formula & symmetry & case & method & result & observed \\
\hline
Ca$_3$Fe$_2$O$_4$Br$_2$ & I4/mmm, tetragonal & - & r2SCAN linear response, Monte Carlo & Néel temperature from linear-response theory 153 K & - \\
CsSb2F7 & C2/m & - & DFT-r2SCAN & heat of formation -2.61 eV per atom & - \\
Sr$_2$Y$_2$As$_3$Cl & R$\bar{3}$m, rhombohedral & - & r2SCAN+rVV10 & atomic volume 27.1 Å3/atom & - \\
lithium molybdenum chloride Li$_3$MoCl$_6$ & Cm, monoclinic & - & r2SCAN+D4 & crystallographic density D$_x$ 2.72 g cm⁻³; energy above the convex hull of competing phases 50 meV atom⁻¹ & - \\
sodium yttrium oxide NaYO$_2$ & R3m, rhombohedral & - & DFT-HSE06 & heat of formation -2.86 eV per atom & - \\
γ-GeTe & - & - & HSEsol & calculated minimum vertical gap between the valence and conduction bands 0.49 eV; crystallographic density D$_x$ 6.36 g cm⁻³; energy above the convex hull of competing phases 31 meV atom⁻¹ & GeTe (rhombohedral, R3m): density 6.19 g/cm³ \\
Mn$_{2}$YSi$_{2}$ & I4/mmm, no. 139 & - & DFT-r2SCAN & crystallographic density D$_x$ 5.36 g cm⁻³; E$_{coh}$ 4.61 eV per atom; total DOS at the Fermi energy 0.377 per eV per atom & density 5.18 g/cm³ (ThCr2Si2 type, powder, 293 K, from lattice constants, neutron diffraction) \\
radium actinium tantalum oxide Ra$_2$AcTaO$_6$ & R3, rhombohedral & - & r2SCANh & calculated energy gap 4.56 eV & - \\
BaTe3 & P63/mmc & - & DFT-PBE & heat of formation -0.70 eV per atom & - \\
YAcO2Cl2 & Pmc21 & - & DFT-r2SCAN & atomic volume 19.6 Å3/atom & - \\
vanadium manganese boride VMnB$_2$ & Pmc2$_1$, orthorhombic & - & DFT-r2SCAN & heat of formation -0.64 eV per atom & - \\
magnesium chromium oxide MgCr$_2$O$_4$ & Fd$\bar{3}$m, cubic & - & r2SCAN+rVV10 & magnetic moment per atom 0.00 μ_B/atom & - \\
LuOCl & R$\bar{3}$m, rhombohedral & start: r²SCAN & GW (G0W0 from r2SCAN) & calculated energy gap 6.97 eV & - \\
thallium uranium oxide Tl$_3$U$_4$O$_{12}$ & P4/mmm, tetragonal & - & DFT-r2SCAN & maximum local magnetic moment 0.89 μB; saturation magnetization 0.00 T; absolute spin polarisation at the Fermi level 0.0 %; E(lowest non-FM order) − E(FM) -8 meV per magnetic atom & - \\
sodium fluoride NaF$_2$ & P2$_1$/m, monoclinic & - & r2SCAN+rVV10 & crystallographic density D$_x$ 2.62 g cm⁻³; energy above the convex hull of competing phases 16 meV atom⁻¹; E$_{coh}$ 2.97 eV per atom & - \\
AuI2Cl & Cm & - & r2SCAN+rVV10 & atomic volume 32.5 Å3/atom & - \\